Relaxed structures from a DFT study of interstitial Cu at the perfect screw dislocation in GaAs (F-43m)

They can include metastable forms and reference structures, such as a clean host or a free molecule. Learned potentials proposed many of the starting structures, and made any amorphous part.

The defect in the dipole's cell (As288CuGa288, charge +1), relaxed in r2SCAN:
577
Lattice="21.2493 -19.6576 2.0034 20.655 19.6576 -2.0062 0 0 16.0337" pbc="T T T"
Ga 30.103 10.234 -0.977
As 13.839 9.345 -0.751
As 27.774 9.461 -0.763
Ga 13.836 6.889 -0.676
As 25.461 6.183 -0.561
Ga 16.151 10.179 -0.598
Ga 23.119 10.265 -0.568
As 16.149 12.636 -0.566
Ga 25.427 13.562 -0.596
As 18.507 6.125 -0.502
Ga 20.815 6.969 -0.484
As 20.806 9.423 -0.529
As 23.111 12.721 -0.508
Ga 18.459 13.477 -0.476
Ga 18.535 3.673 -0.355
As 18.435 15.931 -0.332
Ga 20.736 16.785 -0.299
Ga 16.426 0.38 -0.041
Ga 23.21 0.441 -0.048
Ga 40.729 0.404 0.02
As 20.659 19.234 -0.034
Ga 5.788 0.482 0.113
As 25.686 -3.667 0.407
Ga 14.121 -2.955 0.385
As 5.687 2.921 0.386
Ga 35.993 3.626 0.427
Ga 27.996 -2.831 0.501
Ga 29.945 0.536 0.476
As 33.677 2.772 0.605
Ga 8.003 3.691 0.623
As 11.852 -3.883 0.694
As 8.008 6.157 0.738
Ga 11.809 -6.297 0.772
As 30.403 -6.957 0.85
Ga 31.283 6.957 0.895
As 10.334 9.393 0.988
As 31.288 9.413 0.977
As 9.458 -6.969 1.117
Ga 10.328 6.932 1.068
Ga 32.715 -6.167 1.2
As 28.938 6.246 1.202
Ga 12.665 10.162 1.21
As 32.705 -3.684 1.288
As 12.727 2.782 1.335
Ga 28.932 3.822 1.268
Ga 26.611 10.284 1.283
As 15.016 6.089 1.374
Ga 24.294 7.004 1.45
As 17.321 9.379 1.424
As 24.292 9.458 1.419
As 26.614 12.744 1.358
Ga 14.98 13.446 1.426
Ga 7.04 -2.767 1.527
Ga 15.03 3.632 1.525
As 21.985 6.16 1.528
Ga 17.329 6.923 1.479
Ga 19.633 10.219 1.476
As 19.623 12.673 1.523
Ga 21.932 13.516 1.52
As 4.738 -3.638 1.583
Ga 35.032 -2.93 1.578
As 26.649 2.902 1.588
As 10.714 -0.568 1.664
As 19.704 2.852 1.688
Ga 22.002 3.706 1.673
As 21.897 15.968 1.677
As 34.909 -0.481 1.917
Ga 12.949 0.368 1.924
Ga 26.571 0.439 1.936
As 17.496 -0.454 2.031
As 24.315 -0.402 2.011
Ga 2.282 0.439 2.002
Ga 19.783 0.406 1.981
Ga 37.232 0.38 2.007
As 6.958 -0.333 2.095
As 20.007 -16.805 2.289
Ga 22.311 -15.953 2.307
As 22.187 -3.696 2.3
Ga 17.567 -2.905 2.281
Ga 24.484 -2.844 2.342
As 22.283 -13.499 2.445
As 19.917 -6.989 2.447
As 15.267 -3.752 2.407
As 37.173 2.82 2.381
Ga 4.534 3.728 2.408
Ga 17.629 -12.738 2.49
Ga 24.595 -12.665 2.52
As 17.618 -10.282 2.543
Ga 19.932 -9.444 2.494
Ga 15.277 -6.205 2.541
Ga 22.226 -6.149 2.454
As 15.311 -13.573 2.587
As 24.59 -10.207 2.552
As 26.906 -6.911 2.616
As 29.258 -3.632 2.627
Ga 10.612 -2.914 2.614
Ga 26.904 -9.368 2.686
As 9.175 3.01 2.725
Ga 32.485 3.661 2.739
Ga 12.964 -9.475 2.756
As 12.967 -7.027 2.773
Ga 29.236 -6.108 2.793
As 32.475 6.119 2.83
Ga 30.11 10.254 3.033
Ga 9.076 0.605 3.071
Ga 29.963 0.651 3.069
As 11.522 6.103 3.14
As 33.921 -7.044 3.197
Ga 8.287 -6.098 3.185
As 30.124 3.056 3.245
Ga 11.524 3.636 3.234
Ga 31.563 -2.928 3.339
Ga 13.841 6.909 3.337
Ga 27.77 7.023 3.256
As 13.833 9.368 3.264
As 27.78 9.474 3.259
As 8.314 -3.628 3.361
As 25.46 6.195 3.448
Ga 16.15 10.187 3.411
Ga 23.117 10.256 3.441
As 16.145 12.644 3.443
Ga 25.424 13.551 3.404
As 18.501 6.114 3.508
Ga 20.811 6.96 3.524
As 20.804 9.415 3.479
As 23.11 12.711 3.498
Ga 18.456 13.483 3.535
As 36.222 -3.755 3.562
Ga 3.543 -2.832 3.646
As 16.218 2.811 3.592
Ga 25.47 3.744 3.569
Ga 38.524 -2.905 3.692
As 23.174 2.893 3.697
Ga 18.527 3.659 3.659
As 18.428 15.938 3.681
Ga 20.73 16.792 3.715
As 38.461 -0.453 3.947
As 27.865 -0.343 3.927
As 3.386 -0.394 3.989
As 20.942 -0.425 4.012
Ga 16.269 0.373 3.98
Ga 23.207 0.447 3.986
Ga 33.914 0.384 4.049
Ga 40.754 0.405 4
As 20.641 19.24 3.991
As 13.942 -0.482 4.077
Ga 5.654 0.438 4.075
As 23.479 -16.771 4.287
Ga 18.831 -15.994 4.325
As 18.732 -3.727 4.301
Ga 21.029 -2.875 4.274
As 31.685 -0.575 4.299
Ga 18.758 -6.18 4.445
As 25.683 -3.645 4.406
Ga 14.08 -2.925 4.394
As 5.709 2.906 4.396
Ga 35.996 3.644 4.448
As 18.801 -13.539 4.472
As 25.76 -13.476 4.531
Ga 21.114 -12.697 4.458
As 21.103 -10.241 4.501
Ga 23.417 -9.403 4.539
As 16.45 -7.02 4.531
As 23.406 -6.945 4.482
Ga 27.985 -2.787 4.47
Ga 14.149 -12.753 4.638
Ga 16.457 -9.472 4.564
Ga 25.72 -6.107 4.574
As 33.688 2.795 4.63
Ga 28.074 -12.66 4.703
As 14.145 -10.304 4.71
As 28.074 -10.207 4.712
As 11.745 -3.66 4.681
Ga 7.997 3.829 4.683
Ga 11.759 -6.144 4.773
As 7.986 6.25 4.761
Ga 30.4 -9.433 4.94
As 30.408 -6.976 4.856
Ga 31.283 6.957 4.899
As 10.336 9.405 4.997
As 31.288 9.413 4.981
As 9.45 -6.942 5.133
Ga 10.332 6.947 5.073
Ga 32.76 -6.308 5.19
As 28.952 6.205 5.225
Ga 12.666 10.167 5.247
As 32.806 -3.888 5.257
Ga 28.923 3.756 5.325
Ga 26.599 10.296 5.292
As 12.72 2.733 5.373
As 15.011 6.073 5.383
As 17.32 9.377 5.43
As 24.289 9.454 5.43
As 26.598 12.746 5.371
Ga 14.982 13.441 5.446
Ga 7.059 -2.809 5.501
Ga 15.027 3.608 5.543
As 21.983 6.16 5.539
Ga 17.324 6.917 5.487
Ga 24.291 6.999 5.462
Ga 19.634 10.218 5.483
As 19.627 12.676 5.529
Ga 21.939 13.521 5.526
As 4.744 -3.654 5.582
Ga 35.075 -2.957 5.581
As 26.628 2.936 5.592
Ga 9.04 0.553 5.676
As 19.711 2.853 5.698
Ga 22.011 3.708 5.682
As 21.909 15.976 5.681
As 35.142 -0.505 5.926
Ga 26.676 0.498 5.883
As 17.508 -0.458 5.988
As 6.83 -0.39 6.027
As 24.401 -0.385 6.005
Ga 2.281 0.439 6.049
Ga 19.792 0.405 5.973
Ga 37.386 0.381 6.014
Ga 12.852 0.329 6.138
As 20.009 -16.807 6.293
Ga 22.311 -15.959 6.31
As 22.202 -3.685 6.314
Ga 17.564 -2.906 6.28
As 15.265 -3.757 6.39
Ga 24.501 -2.831 6.354
As 37.198 2.814 6.382
Ga 4.531 3.727 6.39
As 22.286 -13.505 6.451
Ga 17.634 -12.728 6.501
Ga 24.597 -12.666 6.529
Ga 19.937 -9.437 6.506
As 19.925 -6.981 6.46
Ga 15.278 -6.21 6.537
Ga 22.235 -6.141 6.464
As 15.319 -13.56 6.607
As 17.623 -10.273 6.556
As 24.586 -10.212 6.559
As 26.894 -6.937 6.615
As 29.213 -3.669 6.597
Ga 12.963 -9.474 6.731
Ga 26.904 -9.395 6.687
As 12.96 -7.021 6.72
As 9.169 2.866 6.657
Ga 29.215 -6.131 6.788
Ga 10.61 -3.013 6.828
Ga 32.451 3.659 6.756
As 32.463 6.12 6.841
As 31.659 -0.604 6.856
Ga 30.106 10.244 7.041
Ga 31.55 -3.035 7.133
As 10.697 -0.589 7.087
As 11.506 6.099 7.143
As 33.919 -7.041 7.25
Ga 8.267 -6.103 7.207
Ga 11.478 3.637 7.21
Ga 27.763 7.044 7.246
As 30.115 2.941 7.284
Ga 13.836 6.888 7.345
As 13.839 9.343 7.273
As 27.772 9.484 7.258
As 8.271 -3.648 7.402
Ga 16.152 10.178 7.421
Ga 23.12 10.265 7.45
Ga 25.428 13.56 7.422
As 18.508 6.127 7.517
As 25.464 6.193 7.46
Ga 20.816 6.97 7.534
As 20.807 9.424 7.489
As 16.15 12.635 7.455
As 23.112 12.721 7.51
Ga 18.459 13.476 7.543
As 36.219 -3.762 7.592
Ga 3.559 -2.825 7.649
As 16.241 2.818 7.607
Ga 25.478 3.74 7.609
Ga 38.519 -2.909 7.713
As 23.181 2.892 7.711
Ga 18.537 3.675 7.665
As 18.435 15.93 7.691
Ga 20.736 16.785 7.721
Ga 33.81 0.337 7.844
As 38.461 -0.462 8.008
As 3.483 -0.382 8.005
As 20.961 -0.414 8.023
As 27.743 -0.413 7.968
Ga 16.428 0.383 7.981
Ga 23.263 0.445 7.993
Ga 40.741 0.405 8.038
As 20.656 19.234 7.989
As 14.188 -0.503 8.063
Ga 5.788 0.482 8.13
Ga 29.92 0.607 8.054
As 23.473 -16.768 8.299
Ga 18.843 -15.985 8.334
As 18.729 -3.716 8.309
Ga 21.032 -2.865 8.285
As 25.688 -3.664 8.416
Ga 14.123 -2.952 8.403
As 5.687 2.921 8.404
Ga 35.986 3.615 8.438
As 18.809 -13.535 8.479
As 25.762 -13.475 8.542
Ga 21.12 -12.696 8.464
As 21.106 -10.241 8.508
Ga 23.419 -9.406 8.549
As 16.443 -7.009 8.541
As 23.406 -6.95 8.492
Ga 18.755 -6.172 8.454
Ga 28 -2.839 8.498
Ga 14.136 -12.736 8.648
Ga 16.45 -9.466 8.574
Ga 25.719 -6.122 8.58
As 33.671 2.741 8.601
Ga 8.003 3.692 8.64
Ga 28.069 -12.639 8.747
As 14.127 -10.276 8.718
As 28.072 -10.19 8.737
As 11.854 -3.879 8.712
Ga 11.812 -6.292 8.79
As 8.007 6.158 8.755
As 30.399 -6.96 8.859
Ga 31.294 6.975 8.912
Ga 30.405 -9.424 8.951
As 10.332 9.397 9.004
As 31.294 9.427 8.994
As 9.46 -6.961 9.134
Ga 10.327 6.935 9.084
Ga 32.717 -6.187 9.193
As 32.723 -3.711 9.239
As 28.945 6.286 9.221
Ga 12.661 10.174 9.23
Ga 28.963 3.875 9.297
Ga 26.612 10.286 9.31
As 12.726 2.784 9.352
As 15.015 6.092 9.394
As 17.321 9.381 9.443
As 24.293 9.46 9.439
As 26.614 12.746 9.38
Ga 14.974 13.45 9.443
Ga 7.04 -2.767 9.544
Ga 15.028 3.634 9.543
As 21.987 6.161 9.547
Ga 17.328 6.925 9.496
Ga 24.295 7.007 9.47
Ga 19.633 10.22 9.493
As 19.622 12.674 9.542
Ga 21.932 13.517 9.539
As 4.739 -3.639 9.601
Ga 35.04 -2.928 9.586
As 26.685 2.944 9.612
As 10.712 -0.567 9.68
As 19.709 2.854 9.706
Ga 22.008 3.708 9.692
As 21.897 15.969 9.696
As 34.912 -0.481 9.898
Ga 12.945 0.37 9.94
As 17.506 -0.451 10.05
Ga 2.281 0.438 10.023
Ga 19.796 0.408 10.002
Ga 37.238 0.378 10.008
Ga 26.702 0.496 9.964
As 24.426 -0.383 10.061
As 6.957 -0.333 10.114
As 20.008 -16.805 10.306
Ga 22.312 -15.952 10.324
As 22.213 -3.683 10.32
Ga 17.572 -2.901 10.299
As 15.271 -3.748 10.425
Ga 24.52 -2.835 10.371
As 37.168 2.816 10.395
Ga 4.534 3.729 10.426
As 22.282 -13.499 10.462
Ga 17.629 -12.739 10.505
Ga 24.594 -12.666 10.537
Ga 19.936 -9.44 10.512
As 19.927 -6.983 10.465
Ga 22.238 -6.139 10.472
As 15.311 -13.579 10.601
As 17.621 -10.281 10.56
As 24.588 -10.209 10.569
As 26.899 -6.918 10.63
Ga 15.282 -6.201 10.558
As 29.232 -3.652 10.633
Ga 10.612 -2.912 10.631
Ga 30.177 0.688 10.574
Ga 26.9 -9.373 10.702
As 9.175 3.011 10.742
Ga 32.497 3.664 10.736
Ga 12.97 -9.467 10.773
As 12.971 -7.02 10.79
Ga 29.226 -6.123 10.805
As 32.484 6.121 10.842
Ga 9.075 0.607 11.088
Ga 30.111 10.253 11.053
As 33.91 -7.029 11.215
Ga 8.288 -6.096 11.204
Ga 31.549 -2.988 11.248
As 30.152 3.027 11.233
As 11.521 6.106 11.157
Ga 11.523 3.639 11.251
Ga 27.777 7.015 11.289
As 13.829 9.379 11.283
As 27.782 9.469 11.285
As 8.314 -3.627 11.379
Ga 13.838 6.917 11.355
Ga 16.148 10.191 11.428
Ga 25.424 13.552 11.424
As 18.5 6.115 11.524
As 25.463 6.197 11.468
Ga 20.81 6.962 11.54
As 20.804 9.416 11.496
Ga 23.116 10.257 11.459
As 16.139 12.649 11.461
As 23.11 12.711 11.516
As 36.21 -3.75 11.583
As 16.216 2.811 11.607
Ga 25.476 3.747 11.595
Ga 18.451 13.485 11.552
Ga 38.515 -2.904 11.711
Ga 3.543 -2.833 11.664
As 23.18 2.892 11.714
Ga 18.525 3.66 11.672
As 18.421 15.941 11.7
Ga 20.724 16.792 11.733
As 31.742 -0.603 11.867
As 38.44 -0.453 11.968
As 3.385 -0.394 12.008
As 20.967 -0.422 12.025
Ga 16.264 0.373 11.991
Ga 23.241 0.446 12.007
Ga 40.739 0.403 12.021
As 20.633 19.24 12.009
As 13.937 -0.482 12.091
As 28.084 -0.32 12.068
Ga 5.653 0.439 12.093
Ga 33.941 0.401 12.058
As 23.479 -16.771 12.305
Ga 18.828 -15.995 12.341
As 18.74 -3.724 12.317
Ga 21.039 -2.872 12.291
As 25.714 -3.637 12.433
Ga 14.078 -2.926 12.41
As 5.709 2.906 12.413
As 18.8 -13.54 12.489
As 25.76 -13.476 12.548
Ga 21.114 -12.696 12.475
As 21.105 -10.239 12.518
As 16.454 -7.017 12.547
As 23.413 -6.94 12.501
Ga 18.763 -6.178 12.462
Ga 28.029 -2.784 12.523
Ga 35.991 3.639 12.467
Ga 16.461 -9.47 12.581
Ga 23.42 -9.4 12.557
Ga 25.73 -6.102 12.594
As 33.677 2.797 12.645
Ga 14.154 -12.751 12.652
Ga 28.074 -12.659 12.721
As 14.149 -10.302 12.726
As 28.074 -10.206 12.729
As 11.744 -3.66 12.698
Ga 7.997 3.831 12.701
Ga 11.759 -6.144 12.79
As 7.986 6.253 12.778
As 30.405 -6.97 12.873
Ga 31.282 6.939 12.915
Ga 30.4 -9.428 12.957
As 10.335 9.411 13.014
As 31.285 9.399 12.997
Ga 10.332 6.952 13.091
As 9.45 -6.943 13.152
Ga 32.75 -6.268 13.207
As 28.963 6.144 13.241
As 32.765 -3.837 13.26
Ga 12.659 10.188 13.263
Ga 26.6 10.292 13.313
As 12.719 2.733 13.389
Ga 28.944 3.674 13.358
As 15.01 6.073 13.397
As 17.319 9.377 13.445
As 24.288 9.453 13.448
As 26.598 12.743 13.39
Ga 7.059 -2.809 13.518
Cu 30.137 0.005 13.469
Ga 17.323 6.918 13.503
Ga 24.289 6.999 13.48
Ga 19.633 10.219 13.499
As 19.626 12.676 13.544
Ga 14.975 13.45 13.463
Ga 21.938 13.521 13.543
As 4.744 -3.654 13.601
Ga 35.048 -2.949 13.596
As 26.627 2.917 13.613
Ga 15.025 3.609 13.557
As 21.981 6.16 13.554
Ga 9.04 0.554 13.693
As 19.706 2.852 13.709
Ga 22.005 3.709 13.694
As 21.909 15.976 13.695
Ga 26.695 0.483 13.942
As 17.5 -0.461 13.994
As 35.09 -0.499 13.971
As 6.831 -0.39 14.043
As 24.411 -0.392 14.033
Ga 19.78 0.404 13.972
Ga 37.351 0.374 14.039
Ga 2.275 0.439 14.065
Ga 12.85 0.328 14.154
As 20.003 -16.807 14.31
Ga 22.308 -15.96 14.326
As 22.206 -3.687 14.332
Ga 17.56 -2.908 14.292
As 15.261 -3.761 14.404
Ga 24.508 -2.836 14.375
As 37.192 2.812 14.402
Ga 4.53 3.727 14.407
As 22.284 -13.506 14.468
Ga 17.632 -12.731 14.519
Ga 24.596 -12.667 14.546
Ga 19.936 -9.438 14.524
As 19.925 -6.982 14.477
Ga 22.236 -6.142 14.483
As 15.316 -13.564 14.623
As 17.623 -10.276 14.574
As 24.586 -10.212 14.576
As 26.896 -6.937 14.637
Ga 15.276 -6.214 14.552
As 29.22 -3.674 14.643
Ga 12.96 -9.481 14.747
Ga 26.904 -9.395 14.705
As 12.958 -7.027 14.737
As 9.17 2.867 14.674
Ga 29.217 -6.135 14.813
Ga 10.609 -3.014 14.845
Ga 32.422 3.635 14.79
As 32.454 6.1 14.859
As 10.696 -0.59 15.105
Ga 8.266 -6.105 15.225
Ga 31.55 -3.024 15.19
As 31.629 -0.593 15.197
Ga 11.479 3.637 15.226
As 11.506 6.099 15.159
As 33.906 -7.012 15.271
As 30.118 2.809 15.332
Ga 27.769 7.013 15.254
As 8.271 -3.65 15.419
As 36.204 -3.753 15.608
As 16.239 2.815 15.621
Ga 25.467 3.732 15.628
Ga 38.507 -2.906 15.73
Ga 3.558 -2.824 15.665
As 23.166 2.889 15.721
Ga 33.807 0.377 15.932
As 38.445 -0.459 16.03
As 3.484 -0.381 16.019
As 20.922 -0.421 16.022
As 27.752 -0.407 16.034
As 14.186 -0.505 16.077
As 23.472 -16.768 16.316
As 18.719 -3.722 16.322
Ga 21.019 -2.871 16.294
Ga 18.838 -15.989 16.352
As 18.807 -13.537 16.497
Ga 21.118 -12.698 16.481
As 21.105 -10.244 16.526
As 23.405 -6.953 16.51
Ga 18.748 -6.177 16.469
As 25.762 -13.475 16.559
Ga 16.444 -9.472 16.59
Ga 23.418 -9.408 16.566
As 16.437 -7.015 16.557
Ga 25.718 -6.122 16.601
Ga 14.128 -12.748 16.665
As 14.121 -10.286 16.735
Ga 28.07 -12.638 16.765
As 28.074 -10.188 16.755
Ga 30.407 -9.422 16.972
